DFT results

At the HSE06 (partly with r2SCAN force constants) + T-matrix and Boltzmann transport level, vanadium substituting for Si in 4H-SiC (4H polytype, quasi-cubic (k) Si site, charge +1, no free-carrier scattering, averaged over directions) (remark: the same calculation in r2SCAN missed its lab check on dopants that give free carriers; the defect's scattering is probably a little low; from a small supercell, whose images affect the defect strongly) shows a lattice thermal conductivity κL (300 K, 1e17 defects/cm³) of 471 W/m·K, a lattice thermal conductivity at 300 K for a defect concentration of 1 × 10¹⁸ cm⁻³ of 465 W/m·K, a lattice thermal conductivity at 300 K for a defect concentration of 1 × 10¹⁹ cm⁻³ of 418 W/m·K, a 300 K lattice thermal conductivity at a defect density of 1E20 cm-3 of 267 W/m·K and a phonon heat conductivity for 1 × 10²¹ defects per cubic centimeter at 300 K of 117 W/m·K.